Simulation summary

DFT (r2SCAN) run on orthorhombic Zr₂MnN₃ (space group Immm) finished: largest local moment = 2.07 μ_B, magnetisation μ_0M = 0.00 T, unsigned degree of spin polarisation at E_F = 0.00 %, E(lowest non-FM order) − E(FM) = -24 meV per magnetic atom
r²SCAN+U run on orthorhombic MnSO₄ (manganese(II) sulfate) (space group Cmcm) finished: largest local moment = 4.25 μ_B, magnetisation μ_0M = 0.00 T, E(lowest non-FM order) − E(FM) = -5 meV per magnetic atom [observed: ordered moment 4.8 μB (orthorhombic, for Mn, 4.2 K)]
DFT (r2SCAN) run on La2Sc2Si2O (space group I4/mmm) finished: largest local moment = 0.18 μ_B, magnetisation μ_0M = 0.13 T, unsigned degree of spin polarisation at E_F = 38 %
r²SCAN+U run on FeAlTiO5 (space group Cmc21) finished: largest local moment = 3.88 μ_B, magnetisation μ_0M = 0.00 T, E(lowest non-FM order) − E(FM) = -95 meV per magnetic atom